Compound, Case, Theory, Remark, Result
the reactant complex of the gas-phase protolysis RuOF4 + HN(CH3)2 → RuO(N(CH3)2)F3 + HF, singlet, ωB97X-D3(BJ), -, r(Ru–F) of the scissile bond 1.88 angstrom; Ru-F MBO (bond broken on reaction) 0.75; r(H–N) of the scissile bond 1.02 angstrom; H-N MBO (bond broken on reaction) 0.94; distance between the Ru and N atoms that become bonded in the reaction 2.14 angstrom; Ru–N Mayer BO (bond made in the reaction) 0.59
RuF5 + Al(C2H5)3 → Ru(C2H5)F4 + Al(C2H5)2F ligand-exchange transition state in the gas phase, spin quartet, ωB97X-D3(BJ), spin-contaminated, bond-breaking Ru···F distance 2.18 angstrom; MBO(Ru–F) for the breaking bond 0.31; bond-breaking Al···C distance 2.40 angstrom; MBO(Al–C) for the breaking bond 0.44; length of the developing ruthenium–carbon bond 4.41 angstrom; Mayer bond order of the incipient Ru···C bond 0.00
RuF5 + SiH2I2 → RuF4I + SiH2FI ligand-exchange transition state in the gas phase, "quartet path, step 3 of 3", ωB97X-D3(BJ), -, r(Ru–F) of the scissile bond 2.18 angstrom; Ru-F MBO (bond broken on reaction) 0.22; r(Si–I) of the scissile bond 3.91 angstrom; Si-I MBO (bond broken on reaction) 0.04; distance between the Ru and I atoms that become bonded in the reaction 3.95 angstrom; Ru–I Mayer BO (bond made in the reaction) 0.03